BEEF-vdW run on GeSi3C3Sn (space group P3m1) finished: electronic DOS in a window of about ±0.4 eV centered on the Fermi energy = 0.125 states/eV per atom
vdW-DF2 run on VZn3Pt5 (space group Imm2) finished: electronic DOS in a window of about ±0.4 eV centered on the Fermi energy = 0.671 states/eV per atom
HSE03 run on MnNi3 (space group P63/mmc), Fe substituting for Mn, 1 in 6 (remark: doubtful: the cell isn't fully relaxed) finished: electronic DOS in a window of about ±0.4 eV centered on the Fermi energy = 0.337 states/eV per atom, electron spin polarization in an energy window around E_F = -39.56 %, net spin magnetic moment per cell = 38.18 Bohr magnetons, largest atomic spin magnetic moment = 4.051 Bohr magnetons
HSE06 run on Nb2CN (space group P-6m2), point defect Si_C, 1 of 8 replaced finished: electronic DOS in a window of about ±0.4 eV centered on the Fermi energy = 0.329 states/eV per atom
r2SCAN run on IrPt4Ni7 (space group P-3m1) finished: electronic DOS in a window of about ±0.4 eV centered on the Fermi energy = 0.960 states/eV per atom, electron spin polarization in an energy window around E_F = -50.48 %, largest atomic spin magnetic moment = 0.945 Bohr magnetons
mBEEF run on La3In5 (space group Cmcm), Ga substituting for In (site 2 of 3), 10% Ga finished: electronic DOS in a window of about ±0.4 eV centered on the Fermi energy = 0.726 states/eV per atom
LDA run on TaZn7 (space group Fm-3m), Hg substituting for Zn (next to 12 Zn), 1 in 28 finished: electronic DOS in a window of about ±0.4 eV centered on the Fermi energy = 0.357 states/eV per atom
r²SCAN+rVV10+SOC run on WAlO4 (space group Cmmm) finished: electronic DOS in a window of about ±0.4 eV centered on the Fermi energy = 0.172 states/eV per atom